Calculated properties

formula & symmetry & theory & result \\
\hline
monoclinic La2BiNiO6 & No. 14 & r2SCAN+U & ⟨q_Bader⟩(La) 2.15 e; ⟨q_Bader⟩(Bi) 2.08 e; ⟨q_Bader⟩(Ni) 1.33 e; ⟨q_Bader⟩(O) -1.29 e \\
rhombohedral Sr2SeS & No. 160 & r2SCAN+rVV10 & electron effective mass in the ab plane 0.51 m_e; me* along c 0.81 m_e \\
Ba2GeBi2 & P21/c & r2SCAN shifted to the HSE06 gap with spin–orbit coupling & refractive index at 589 nm in a direction 42° from the a axis 3.23; RI at 589 nm (26° from the c axis) 3.47; n (E ∥ b, λ = 589 nm) 3.40 \\
GaCrTi3Se8 & R3m & DFT-r2SCAN & nearest-neighbour bond length d(Ga–Se) 2.40 Å; nearest-neighbour bond length d(Ti–Se) 2.48 Å; nearest-neighbour bond length d(Cr–Se) 2.54 Å \\
tetragonal Ba2YCr3O8 & No. 123 & r2SCAN+U & number of 5p electrons per barium atom in filled states 5.8; centroid of the occupied Ba 5p PDOS (EF = 0) -11.55 eV; number of 4d electrons per yttrium atom in filled states 1.2; centroid of the occupied Y 4d PDOS (EF = 0) -4.82 eV; number of 3d electrons per chromium atom in filled states 4.1; centroid of the occupied Cr 3d PDOS (EF = 0) -3.16 eV \\
orthorhombic Li3AlSiO5 & No. 33 & DFT-r2SCAN & ⟨q_Bader⟩(Li) 0.90 e; ⟨q_Bader⟩(Al) 2.56 e; ⟨q_Bader⟩(Si) 3.30 e; ⟨q_Bader⟩(O) -1.71 e \\
Ca2Pt4Zn3Ge & P-4m2 & DFT-r2SCAN & ⟨q_Bader⟩(Ca) 1.48 e; ⟨q_Bader⟩(Pt) -1.11 e; ⟨q_Bader⟩(Zn) 0.37 e; ⟨q_Bader⟩(Ge) 0.38 e \\
In8Ga2Sn & C2/m & DFT-r2SCAN & L* 95; CIELAB a* (+ red, − green) 0.00; CIELAB b* 0.00; colour coordinate C* (CIELAB) 0.00 \\